Task: estimate the DFT (LDA) result for monoclinic ZnBe3O4 (Pm).
Answer: V/N 7.8 Å^3/atom

Q: What does SevenNet-l3i5 (machine-learned potential) give for rhombohedral Nb2AgNaO6 (R3)?
A: The G_H is 23.69 GPa, the Hill-averaged Young's modulus is 66.09 GPa, the elastic stiffness constant C11 is 169.5 GPa, the elastic stiffness constant C12 is 87.37 GPa, the elastic stiffness constant C13 is 67.76 GPa and the elastic stiffness constant C33 is 159.5 GPa.